Simulation summary

amorphous In-Zn oxide (In:Zn = 1:5), O atom (bonded to 4 Zn at 1.94 to 2.03 Å), defect-free, quenched sample 3 by r2SCAN with semicore states (remark: such values missed their lab check; a learned potential made the glass) => NQCC C_Q for ¹⁷O -2.34 MHz
bare (110)-oriented molybdenum surface, C atom (in C4H12N2Ti; bonded to 3 H and N; C-N 1.46 Å; one of 3 alike) of the adsorbed product of the step Ti(NMe2)3* → Ti(NMe2)2* + NMe2* (earlier: Ti(NMe2)4 dissociates at its bond to NMe2), at a coverage of 0.89/nm² by PBEsol ΔSCF on r2SCAN+rVV10 geometries (remark: not checked against measurements; the product may have lower forms) => core-level C 1s binding-energy shift (relative to C bonded to 3 H and N in gaseous Ti(NMe2)4, a mean over 8 such atoms, after adding the adsorbate-free surface's work function) -0.61 eV
ZnMgO2 (space group No. 26), P_Mg defect, ordered alloy by DFT (r2SCAN) => Q_Bader(P), q = +3 3.87 e, Q_Bader(P), q = +1 2.31 e
hydroxylated anatase TiO2(001), with 4.7 terminal OH per nm², C atom (in C6H16N2Ti; bonded to 2 H, N and C; one of 2 alike) of the adsorbed product of the step O-H* + O-Ti(NEtMe)3* → (O)2Ti(NEtMe)2* + HNEtMe (earlier: Ti(NEtMe)4 binds at O-H and loses NEtMe as HNEtMe), coverage 0.78 per nm² by HSE06 ΔSCF on r2SCAN+rVV10 geometries (remark: its lab check passed, but had no case like this; the real surface's full reconstruction is left out; the product may have lower forms) => C 1s core-level binding energy (CLBE, from the surface's pre-adsorption vacuum level, aligned to one measured peak) 291.03 eV
amorphous InGaZnO4 quenched at 270 K/ps, O atom (bonded to 2 In and 1 Ga; 3.28 Å from the defect) at an O vacancy with one H 3.0 Å away (charge -1; as H on metal; the missing O was bonded to 1 In, 1 Ga and 1 Zn; the metals nearest to the vacant site are Zn at 1.6 Å, In at 2.0 Å, Ga at 2.5 Å, Zn at 3.1 Å and Zn at 3.5 Å) by HSE06 on r2SCAN geometries (remark: such values missed their lab check; a learned potential made the glass; it may ionize in a larger cell; metals trap two of the electrons, and in HSE06 such forms are almost never as stable as charge +1; includes a lasting rearrangement of the glass) => NQCC C_Q for ¹⁷O 4.54 MHz
β-gallium sesquioxide (space group No. 12), Be_Ga-Be_Ga associate, charge -1, spin 1/2, on the Ga site with 4 O at a mean 1.84 Å and the Ga site with 4 O at a mean 1.84 Å, about Cs symmetry, nucleus: Ga with 6 O at 1.94 to 2.06 Å, 3.22 Å from the atom with the most spin by DD-PBE0 on HSE06 geometries (remark: the isotropic part lacks core polarization) => gallium-69 contact hyperfine constant -1.93 MHz, ⁶⁹Ga anisotropic hyperfine parameter b (A∥ = a + 2b) 0.55 MHz
gaseous MnCp(CO)2(OH2), name: aquadicarbonyl(cyclopentadienyl)manganese by B2GP-PLYP-D3(BJ)//ωB97X-D3(BJ) (remark: not checked against measurements; spin-contaminated; an electronic state is unsure) => E(neutral) − E(anion) at the optimised anion geometry (weakly bound fragments) 1.97 eV
hexagonal gallium mononitride, W_i defect, charge +1, spin 1/2, about Cs symmetry, nucleus: W with 3 N at 1.81 to 2.16 Å and 4 Ga at 2.34 to 2.71 Å, part of the defect and with the most spin by PBEsol on HSE06 geometries => atomic spin population (Voronoi partitioning) 0.560 electrons
wurtzite aluminium nitride, B_Al-N_i associate, charge +1, spin 1, about Cs symmetry, nucleus: Al with 4 N at 1.84 to 2.02 Å, 2.02 Å from the atom with the most spin by DD-PBE0 on HSE06 geometries (remark: the ground state is unsure; the isotropic part lacks core polarization) => isotropic component of the aluminum-27 hyperfine interaction 2.86 MHz, ²⁷Al dipolar hyperfine coupling b (A∥ = a_iso + 2b) 2.23 MHz
4H-SiC (space group P63mc), Mg on Si's site next to N on C's site, 4H polytype, charge 0, spin 1/2, on the hexagonal site of C and the quasi-cubic site of Si, about C1 symmetry, nucleus: C with 4 Si at 1.88 to 1.90 Å, 2.88 Å from the atom with the most spin, the higher in isotropic coupling's size of 2 such by hybrid DFT (HSE06) => A(¹³C) principal value (smallest in magnitude) 6.50 MHz, middle principal component of the carbon-13 HFC tensor (ordered by magnitude) 6.62 MHz, principal ¹³C hyperfine coupling constant of largest magnitude 26.8 MHz, core polarisation term of the ¹³C isotropic HFCC -7.26 MHz
bilayer CdCl2 stacked AbC AcB with one layer rotated in plane by 180°, stacking sequence read from the bottom up, capital letters denote anions by HSE06-D3(BJ) on r2SCAN+rVV10 geometries (remark: not checked against measurements) => Δφ (electrostatic potential in vacuum, above minus below) -14.4 mV
Ti2N (space group P42/mnm), Rh on Ti's site, rich limits set by the pure elements or spontaneous vacancies, ignoring other compounds by PBEsol on r2SCAN geometries (remark: not checked against measurements) => Rh impurity formation energy in the Ti-rich limit, referenced to bulk Rh 2.08 eV, Rh impurity formation energy in the N-rich limit, referenced to bulk Rh -0.13 eV
amorphous In-Ga-Zn oxide (In:Ga:Zn = 2:3:1), In atom (bonded to 5 O; to 6 O without the defect; 3.97 Å from the defect) at an O vacancy holding two H (charge 0; as two H on metals; the missing O was bonded to 1 In, 2 Ga and 1 Zn; nearest metals Ga at 2.0 Å, Ga at 2.2 Å, In at 2.3 Å, Zn at 2.8 Å and Ga at 3.4 Å) by DFT (r2SCAN) (remark: not checked against measurements; a learned potential made the glass; with the core hole its sign may differ) => In 1s BE shift (initial state only) vs. mean In BE of the defect-free film 0.39 eV, initial-state In 1s core-level binding energy shift relative to the same atom in the defect-free structure 0.37 eV
amorphous Ga-Zn-O with Ga:Zn = 5:1, Ga atom (bonded to 4 O and 1 H; to 4 O without the defect; 1.74 Å from the defect) at an O vacancy with two H 2.7 and 4.2 Å away (charge +2; as one H on metal and a hydroxyl; the missing O was bonded to 3 Ga; the metals nearest to the vacant site are Ga at 2.0 Å, Ga at 2.1 Å, Ga at 2.4 Å, Ga at 2.8 Å and Ga at 3.4 Å) by DFT (r2SCAN) (remark: such values missed their lab check; a learned potential made the glass; the sign means little, as η is near 1) => gallium-71 quadrupolar coupling C_Q -17.6 MHz, quadrupole asymmetry parameter η 0.90
β-ZrF4(100) plus one ZrF4 formula unit, reaction ZrBr3* + F* + SiBr4(g) → ZrBr4* + SiFBr3(g) at the added Zr atom (originally bonded to 6 F), 1.54 nm² surface cell by ωB97M-V//r2SCAN+rVV10 (remark: not checked against measurements; a state may be metastable) => ΔE_rxn for the ligand-uptake step 0.02 eV
amorphous In-Ga-Zn oxide (In:Ga:Zn = 3:1:1), O atom (bonded to 3 In and 1 Zn; 3.89 Å from the defect) at interstitial H (charge -1; as a hydroxyl; nearest metals In at 2.4 Å, In at 2.7 Å, In at 2.7 Å, In at 3.0 Å and Ga at 3.2 Å) by LAK on r2SCAN geometries (remark: such values missed their lab check; a learned potential made the glass; the structure isn't a minimum in HSE06; it may ionize in a larger cell; metals trap two of the electrons, and in HSE06 such forms are almost never as stable as charge +1) => NQCC C_Q for ¹⁷O 4.04 MHz
amorphous 2:1:3 indium-gallium-zinc oxide, In atom (bonded to 5 O; to 6 O without the defect; 2.44 Å from the defect) at an O vacancy holding one H (charge +1; as H on metal; the missing O was bonded to 4 In; nearest metals In at 2.1 Å, In at 2.2 Å, In at 2.4 Å, In at 2.7 Å and Zn at 3.0 Å) by DFT (r2SCAN) (remark: not checked against measurements; a learned potential made the glass; without the cell's charged background, about 0.2 eV higher per unit of positive charge; with the core hole its sign may differ) => In 1s BE shift (initial state only) vs. mean In BE of the defect-free film 0.58 eV, initial-state In 1s core-level binding energy shift relative to the same atom in the defect-free structure 0.49 eV
alpha-Al2O3 (space group R-3c), Hf on Al's site next to Zn on Al's site, charge +1, spin 1/2, about C1 symmetry, nucleus: O with 3 Al at 1.82 to 1.94 Å and 1 Zn at 1.92 Å, 3.09 Å from the atom with the most spin by r2SCAN on HSE06 geometries (remark: HSE06, which gave the structure, may spread the hole too far; in a test radical the isotropic part was over 25% off the all-electron value) => a_iso(¹⁷O) -8.30 MHz, anisotropic ¹⁷O hyperfine coupling constant b (A∥ = a + 2b) -11.1 MHz
hydroxylated (-111) surface of monoclinic ZrO2 with 4.5 bridging OH groups per nm², C atom (bonded to H, 2 C and Hf; one of 2 alike) of intact adsorbed HfCp(NMe2)3, at a coverage of 0.75/nm² by PBEsol ΔSCF on r2SCAN+rVV10 geometries (remark: its lab check passed, but had no case like this; partly dissociated, with a bond stretched by over 18%; at best metastable, as a reacted form is lower; a bond of the surface opens) => C 1s core-level binding energy (CLBE, from the surface's pre-adsorption vacuum level, aligned to one measured peak) 288.45 eV
gaseous WOF4, name: tetrafluorooxotungsten by G0W0@ωB97X-D3(BJ)//ωB97X-D3(BJ) (remark: not checked against measurements) => negative of the energy of occupied level 7 relative to vacuum, counted from the highest, degenerate levels grouped 17.9 eV, negative of the energy of occupied level 8 relative to vacuum, counted from the highest, degenerate levels grouped 18.2 eV, negative of the energy of occupied level 9 relative to vacuum, counted from the highest, degenerate levels grouped 18.4 eV, negative of the energy of occupied level 10 relative to vacuum, counted from the highest, degenerate levels grouped 18.8 eV, negative of the energy of occupied level 11 relative to vacuum, counted from the highest, degenerate levels grouped 30.0 eV, negative of the energy of occupied level 12 relative to vacuum, counted from the highest, degenerate levels grouped 37.2 eV
zinc-blende indium monophosphide (space group No. 216), P_In defect, charge 0, C3v symmetry, local vibrational mode: the 3rd highest of 6, mostly of atoms other than the defect's P, in a phonon gap by HSE06 at r2SCAN's lattice (remark: its lab check passed, but had no case like this) => ω_harm (64-site cell, 1 k-point) 278 1/cm
cubic boron monoarsenide, Bi_B defect, total spin moment of 0 μB in the +2 charge state and 1 μB in the +1 charge state by HISS (remark: such values missed their lab check) => emission linewidth at 0 K for electron capture by the +2 charge state 0.13 eV, luminescence band width at 0 K for capture of a hole by the defect with charge +1 0.13 eV
hydroxylated m-HfO2(001) surface at a bridging OH coverage of 7.6 nm⁻², band of the antisymmetric Hf-O stretch of OH bonded to two Hf (3 modes per cell) at the reacting site before the step O-H* + (O)2HfCl2* → (O)3HfCl* + HCl (earlier: HfCl4 binds at O-H and loses Cl as HCl, then the grafted group loses Cl as HCl to another O-H; one surface proton had also moved), cell area 1.1 nm² by DFT-PBEsol => average interatomic distance in the bonds that stretch 2.144 Å
tetragonal BaTiO3 (space group P4mm), Cu on Ti's site by DD-RSH-CAM (remark: the perfect host is probably unstable at 0 K; less sure for a partly filled d or f shell; this method missed its lab check) => E(-2/0) - E_VBM 0.99 eV, E_CBM - E(-2/0) 3.33 eV
reaction Hf(CH3O)(MeCp)2N* + H* → Hf(MeCp)2N* + CH3OH* on Hf/N-terminated HfN(100) by rev-vdW-DF2 (remark: a much lower path may exist) => breaking Hf-O bond distance at the TS 2.74 Å, O-H bond length in the transition state (forming bond) 1.17 Å, absolute value of the transition-state imaginary frequency, frozen slab 837 1/cm, Bader charge on the adsorbate in the transition state (net) -0.79 e, ZPE correction to Ea,fwd 0.02 eV
MoSi2 (space group I4/mmm), cleavage through a sheet of Mn on Mo sites in the (001) plane, C11b structure, 2.44 Mn per nm² or 1 per 4 primitive cells of the plane, neutral cell, cut between atomic planes 1.33 Å apart, with Si outermost on both sides, with Mn in the crystal before cleaving by DFT (r2SCAN) => net Bader charge of manganese 0.14 e, shortest Mn-Si interatomic distance 2.567 Å, local magnetic moment on Mn 1.19 μB, sheet-normal dilatation -0.06 Å
reaction H2O* + O* → 2 OH* on Al-terminated D023-ZrAl3(110) by r2SCAN+rVV10//rev-vdW-DF2 (remark: not checked against measurements) => reaction energy E_rxn, non-interacting separate adsorbates -1.00 eV
Pd monomer on Pt(100) by r2SCAN+rVV10 => energy change on exchange with a surface atom 0.231 eV
amorphous 10:1:1 indium-gallium-zinc oxide, O atom (bonded to 3 In; 3.74 Å from the defect) at interstitial H (charge +1; as a hydroxyl; nearest metals Zn at 2.5 Å, In at 2.8 Å, In at 2.9 Å, In at 3.0 Å and In at 3.0 Å) by LAK on r2SCAN geometries (remark: such values missed their lab check; a learned potential made the glass; the structure isn't a minimum in HSE06; includes a lasting rearrangement of the glass) => NQCC C_Q for ¹⁷O 5.24 MHz
β-Si3N4(0001) surface terminated with 6.0 NH2 and 6.0 NH per nm², band of the bend of NH bonded to Hf and Si (one mode per cell) at the reacting site after the step N-Hf(NH2)(NEtMe)2* + NH3 → N-Hf(NH2)2(NEtMe)* + HNEtMe (earlier: Hf(NEtMe)4 binds at N-H and loses NEtMe as HNEtMe, then NH3 replaces the grafted group's NEtMe with NH2, releasing HNEtMe), cell area 1.5 nm² by rev-vdW-DF2 (remark: such values missed their lab check in r2SCAN+rVV10; the product may have lower forms) => vibrational frequency in the harmonic approximation 968 1/cm
(101)-oriented α-cristobalite SiO2 with a single-silanol surface concentration of 4.9 × 10¹⁴ cm⁻², N atom (bonded to 2 C and Mg; accepting an H bond from O; one of 4 alike) of intact adsorbed bis(N,N'-diisopropylacetamidinato)magnesium, at a coverage of 0.61/nm² by r2SCAN on r2SCAN+rVV10 geometries (remark: at best metastable, as a reacted form is lower) => ground-state q_Bader(N) -1.39 e, final-state partial charge on N from Bader analysis, including the charge of the core hole -1.25 e, core-hole-induced increase in the adsorbate's Bader electron count (overestimates CT) 0.11, initial-state ΔBE(N 1s) range across like atoms (max − min) 0.11 eV
AlP (F-43m) with Mg on 3.12% of the Al sites (7.6×10²⁰ cm⁻³), periodic array of neutral dopants, at the undoped r2SCAN lattice, no spin-orbit coupling by LAK on r2SCAN geometries (remark: the same calculation in HSE06 missed its lab check) => calculated doping-induced band gap change between the host-like band edges -0.041 eV